Simulation summary

Compound & Symmetry & System & Functional & Result \\
\hline
K2V3O8 & P4bm & - & r2SCAN+U & volume 16.0 Å³/atom \\
Mg2Rh3Sc & No. 164 & - & r²SCAN & shear modulus 65 GPa; Young's modulus 169 GPa \\
MgRhSn2 & No. 63 & (0 1 0) surface plane & RPBE & adsorption energy of CO by RPBE -0.42 eV \\
AsPd4S7 & No. 1 & - & r²SCAN & volume 18.7 Å³/atom \\
FK3Te & No. 221 & - & QSGW & computed band gap 5.34 eV \\
Rb13Ag2P5 & P63/mmc & temperature: 300, doping: 20 & r2SCAN's bands with HSE06's correction to the gap (with spin-orbit coupling) & computed band gap with spin-orbit coupling, negative for an overlap 0.75 eV \\
Cs2Ta2Te3S3 & P2221 & - & r2SCAN+rVV10 & energy of formation -1.05 eV/atom \\
Ba3Cu2F3LiSe3 & No. 59 & - & HSE & computed band gap 3.02 eV \\